Calculated properties

a 4-atom Ag cluster on bare TiC(100), lowest heaped or upright form | r²SCAN+rVV10 | minimum Ag–Ag distance within the cluster: 2.71 Å | nearest-neighbor distance to a surface C atom: 2.15 Å | cluster charge by Bader (QTAIM) partitioning: 0.30 e | net Hirshfeld spin moment of the cluster: 0.0 μ_B | adhesion energy of the cluster to the support, without cluster relaxation energy (positive = attractive): 5.23 eV
Ag_5 on H-terminated Si(100)-(2×1), one H per dimer atom, lowest-energy flat-lying configuration | r²SCAN+rVV10 | minimum Ag–Ag distance within the cluster: 2.61 Å | nearest-neighbor distance to a surface H atom: 1.90 Å | cluster charge by Bader (QTAIM) partitioning: 0.20 e | net Hirshfeld spin moment of the cluster: 0.0 μ_B | adhesion energy of the cluster to the support, without cluster relaxation energy (positive = attractive): 2.86 eV
silver cluster (n = 5) on a bare WC(0001) substrate with an tungsten-terminated surface, energetically preferred 3D or upright adsorption geometry | r²SCAN+rVV10 | minimum Ag–Ag distance within the cluster: 2.70 Å | nearest-neighbor distance to a surface W atom: 2.75 Å | cluster charge by Bader (QTAIM) partitioning: -0.94 e | net Hirshfeld spin moment of the cluster: 0.0 μ_B | adhesion energy of the cluster to the support, without cluster relaxation energy (positive = attractive): 8.89 eV
Ag_4/(2×2)-O/Ru(0001) (θ_O = 0.25 ML, O at hcp sites), energetically preferred 3D or upright adsorption geometry | r²SCAN+rVV10 (remark: the slab's magnetism may be an artefact) | minimum Ag–Ag distance within the cluster: 2.72 Å | nearest-neighbor distance to a surface Ru atom: 2.76 Å | cluster charge by Bader (QTAIM) partitioning: 0.38 e | net Hirshfeld spin moment of the cluster: 0.0 μ_B | adhesion energy of the cluster to the support, without cluster relaxation energy (positive = attractive): 6.57 eV
5 Ag atoms clustered on an α-cristobalite SiO$_{2}$(101) surface having 4.9 single surface hydroxyls (one OH per Si) per nm², energetically preferred 3D or upright adsorption geometry | r²SCAN+rVV10 | minimum Ag–Ag distance within the cluster: 2.65 Å | nearest-neighbor distance to a surface O atom: 2.39 Å | cluster charge by Bader (QTAIM) partitioning: 0.10 e | net Hirshfeld spin moment of the cluster: 1.0 μ_B | adhesion energy of the cluster to the support, without cluster relaxation energy (positive = attractive): 1.36 eV
clean α-Al$_{2}$O$_{3}$(0001) surface with an adsorbed Ag_6 cluster, lowest-energy flat-lying configuration | r²SCAN+rVV10 (remark: the flat form isn't level) | minimum Ag–Ag distance within the cluster: 2.68 Å | nearest-neighbor distance to a surface O atom: 2.47 Å | cluster charge by Bader (QTAIM) partitioning: -0.02 e | net Hirshfeld spin moment of the cluster: 0.0 μ_B | adhesion energy of the cluster to the support, without cluster relaxation energy (positive = attractive): 4.56 eV
Ag_5 cluster on the clean TaC(100) surface, energetically preferred 3D or upright adsorption geometry | r²SCAN+rVV10 | minimum Ag–Ag distance within the cluster: 2.69 Å | nearest-neighbor distance to a surface C atom: 2.45 Å | cluster charge by Bader (QTAIM) partitioning: -0.28 e | net Hirshfeld spin moment of the cluster: 0.0 μ_B | adhesion energy of the cluster to the support, without cluster relaxation energy (positive = attractive): 6.08 eV
cluster of 5 Ag atoms on the clean β-Mo$_{2}$N(001) surface, energetically preferred 3D or upright adsorption geometry | GGA-PBEsol | minimum Ag–Ag distance within the cluster: 2.67 Å | nearest-neighbor distance to a surface N atom: 2.30 Å | cluster charge by Bader (QTAIM) partitioning: -0.67 e | net Hirshfeld spin moment of the cluster: 0.0 μ_B | adhesion energy of the cluster to the support, without cluster relaxation energy (positive = attractive): 6.87 eV